Simulation summary

We ran DFT (PBEsol) on Nb_6 on TiN(111):O, with O in all sites of the next N layer (lowest form found, unreacted with the surface) (remark: the same calculation in r2SCAN+rVV10 missed its lab check; a larger cell may hold a lower, longer shape; rests on an intact structure that is metastable against reacting with the surface; an idealized termination) and found that its fragmentation energy, N → 3 + 3 atoms, both fragments adsorbed is 0.50 eV.